Simulation summary

orthorhombic AlGa2Au3 (Pmmn), (001) surface, 5.2 Å thick layer
functional: r2SCAN
remark: doubtful
work function Φ: 4.49 eV

Ni2GeO4 (Fd-3m), Sb substituting for Ni, 1 in 8
functional: r²SCAN+rVV10
M_tot per cell: 13 μ_B
maximum local spin moment: 1.652 μ_B

tetragonal Ni4Co4Mn (I4/mmm), (100) surface, 14.8 Å thick layer
functional: PBEsol
magnetic moment: 1.34 μB/atom

tetragonal EuFCl (P4/nmm)
functional: r2SCAN
cell volume per atom: 19.4 Å3/atom

orthorhombic Fe4ZrSiGe (Cmmm)
functional: HSE06
calculated band gap: 0.00 eV

trigonal Al2InAs3 (P3m1), V(Al)⁰ (site 4 of 4), supercell of 36 atoms
functional: r2SCAN
remark: doubtful: the moment doesn't fit the electron count, so bands are partly filled on this k-mesh
M_tot per cell: 0.876 μ_B
maximum local spin moment: 0.087 μ_B

V2Sn2S3Se5, neutral S vacancy (site 2 of 3) in a sheet, 36-atom cell
functional: PBEsol
work function Φ: 5.23 eV

B31 nickel monosilicide, (001) surface, 8.3 Å thick layer
functional: HSE06
remark: doubtful: it includes the strain energy of another functional's geometry
surface formation energy: 2.05 J m-2

Sr2RhAuC (P4/mmm)
functional: PET-OMat-S (machine-learned potential)
Hill shear modulus: 28.50 GPa
E_VRH: 73.94 GPa
elastic constant C11: 98.69 GPa
elastic constant C12: 19.17 GPa
elastic constant C13: 25.61 GPa
elastic constant C33: 261.7 GPa

trigonal Ga2Mn2Si (P-3m1)
functional: SevenNet-0 (machine-learned potential)
min. optical phonon freq. at Γ (imag. as negative): 99.92 1/cm

tetragonal Sn2IrRhBa (P4/nmm), (100) surface, 9.2 Å thick layer
functional: r2SCAN
work function Φ: 3.59 eV

orthorhombic Pd2Ca5Ge (Fmmm), Cu(Pd), substituted fraction x = 1/8
functional: N12
N(E) within ~0.4 eV of EF: 0.569 states/eV per atom

hexagonal ZnLaAsN (P63mc), (11-20) surface, 6.0 Å thick layer
functional: PBEsol
work function Φ: 4.15 eV

L12 TaCo3 (Pm-3m), Na substituting for Co, 1 in 24
functional: r2SCAN
spin polarization around the Fermi energy: -64.50 %
M_tot per cell: 12.42 μ_B
maximum local spin moment: 1.012 μ_B

trigonal PdNaO6I (P312), (11-20) surface, 10.3 Å thick layer
functional: PBEsol
surface formation energy: 1.41 J m-2

orthorhombic ordered Ga0.125Al0.875As (Amm2), Hg(Al) (site 4 of 4), substituted fraction x = 1/21
functional: HSE06
calculated maximum gap around the Fermi energy: 1.877 eV
calculated occupied-unoccupied gap: 0.000 eV

CdGe2O5 (P-1), Au substituting for Cd, 1 in 4
functional: LDA
remark: doubtful
calculated maximum gap around the Fermi energy: 0.484 eV

orthorhombic diiron phosphide (Pnma), (100) surface, 11.0 Å thick layer
functional: rMS-RPBEl
magnetic moment: 1.01 μB/atom

tetragonal Ga5FeRu4 (P4/mmm), (110) surface, 4.2 Å thick layer
functional: r2SCAN
remark: doubtful
spin polarization around the Fermi energy: -35.63 %

wurtzite-derived orthorhombic zinc tin nitride (Pna21)
functional: AM05
remark: doubtful: it includes the strain energy of another functional's geometry
ΔEf: -0.10 eV per atom

trigonal niobium subcarbide (P-3m1), As(Nb), substituted fraction x = 1/18
functional: HSE06
N(E) within ~0.4 eV of EF: 0.267 states/eV per atom

Y2InP (R-3m), (11-20) surface, 7.7 Å film
functional: r2SCAN
work function Φ: 3.04 eV

Sc3In3Ga2N8 (Pm), Al substituting for In (site 3 of 3), 1 in 6
functional: r²SCAN+SOC
remark: doubtful: it includes the strain energy of another functional's geometry
substitution energy: -2.81 eV

ScZrTi2P2 (I4mm), As substituting for P (next to 4 Sc, 4 Ti and 1 Zr), 1 in 10
functional: mBEEF
remark: doubtful: it includes the strain energy of another functional's geometry
substitution energy: 0.42 eV